DFT results

initially bare rutile SnO2(110), after adsorbing 1.6 HF per nm², 1.29 nm² cell / r²SCAN+rVV10 (remark: from a provisional projection; sensitive to the slab's thickness) / avg. ICOHP (O–Sn back bonds, intact), before modification, surface O binding 1 added H -6.07 eV / mean ICOHP of remaining oxygen–tin back bonds after the modification at surface O attached to 1 added H -4.16 eV